Task: estimate the DFT-PBE result for the (001) Th2S3-type titanium(III) oxide surface (Pnma) (12.3-Å-thick slab).
Answer: γ_surf 1.76 J/m^2

Q: What does PBE+D3(BJ) give for the (110) chalcopyrite-type LiPN2 surface (9.7-Å-thick slab) (remark: doubtful: it includes the strain energy of another functional's geometry)?
A: The γ_surf is 2.37 J/m^2.

Task: estimate the DFT-PBEsol result for the (010) orthorhombic platinum silicide surface (Pnma) (7.2-Å-thick slab).
Answer: γ_surf 1.71 J/m^2

Task: estimate the DFT-PBE result for the (11-20) PbSiGe2 surface (R3m) (4.2-Å-thick slab).
Answer: γ_surf 0.51 J/m^2

Q: What does PW91 give for the (110) HfTiSi4 surface (F222) (4.3-Å-thick slab) (remark: doubtful: it includes the strain energy of another functional's geometry)?
A: The γ_surf is 1.78 J/m^2.

Task: estimate the DFT-PBEsol result for the (11-20) HgZnSeTe surface (P3m1) (8.6-Å-thick slab).
Answer: γ_surf 0.21 J/m^2

Task: estimate the DFT (LDA) result for the (10-10) TiAlC2 surface (R-3m) (5.3-Å-thick slab) (remark: doubtful: it includes the strain energy of another functional's geometry).
Answer: γ_surf 2.53 J/m^2

Q: What does MACE-MPA-0 (machine-learned potential) give for the (11-20) CdSnTe3 surface (R3m) (6.6-Å-thick slab)?
A: The γ_surf is 0.19 J/m^2.

Q: What does DFT-PBE give for the (010) surface of TiGeO4 (Cmmm) (9.8 Å film)?
A: The γ_surf is 0.94 J/m^2.

Task: estimate the PET-MAD-S 1.6 (machine-learned potential) result for the (11-20) surface of GeSnC2 (R3m) (3.4 Å film).
Answer: γ_surf 0.80 J/m^2

Task: estimate the MEAM (force field) result for the (100) surface of PtCu6 (C2/m) (4.3 Å film).
Answer: γ_surf 1.19 J/m^2

Task: estimate the DFT-r2SCAN result for the (110) surface of InAlGaAs3 (C2221) (16.5 Å film) (remark: doubtful: it includes the strain energy of another functional's geometry).
Answer: γ_surf 1.29 J/m^2